InP/AlSb₀.₅As₀.₅, strained to InP (001) was studied in HSE06 + SOC, where its conduction band offset (AlSb0.5As0.5 relative to InP) equals 0.622 eV, its valence band offset (InP relative to AlSb0.5As0.5) equals -0.440 eV, its calculated band gap E_g of InP equals 1.38 eV and its calculated band gap E_g of AlSb0.5As0.5 equals 1.57 eV.
Within HSE06 + SOC, Al₀.₄₃₇₅In₀.₅₆₂₅As/Ga₀.₅In₀.₅Sb, strained to GaSb (110) is found to have a conduction band offset (Ga0.5In0.5Sb relative to Al0.4375In0.5625As) of 0.573 eV, a valence band offset (Al0.4375In0.5625As relative to Ga0.5In0.5Sb) of -0.868 eV, a calculated band gap E_g of Al0.4375In0.5625As of 0.687 eV and a calculated band gap E_g of Ga0.5In0.5Sb of 0.392 eV.
Ga₀.₂₅In₀.₇₅As/Al₀.₆₂₅Ga₀.₃₇₅As₀.₇₅Sb₀.₂₅, strained to In₀.₂₅Al₀.₇₅As (001) was studied in HSE06 + SOC, where its conduction band offset (Al0.625Ga0.375As0.75Sb0.25 relative to Ga0.25In0.75As) equals 1.02 eV, its valence band offset (Ga0.25In0.75As relative to Al0.625Ga0.375As0.75Sb0.25) equals 0.143 eV, its calculated band gap E_g of Ga0.25In0.75As equals 0.468 eV and its calculated band gap E_g of Al₀.₆₂₅Ga₀.₃₇₅As₀.₇₅Sb₀.₂₅ equals 1.63 eV.
Within HSE06 + SOC, ZnO/Mg₀.₂₅Cd₀.₂₅Zn₀.₅O, strained to Cd₀.₂₅Zn₀.₇₅O (0001) is found to have a conduction band offset (Mg₀.₂₅Cd₀.₂₅Zn₀.₅O relative to ZnO) of -0.161 eV, a calculated band gap E_g of ZnO of 2.47 eV and a calculated band gap E_g of Mg₀.₂₅Cd₀.₂₅Zn₀.₅O of 2.43 eV.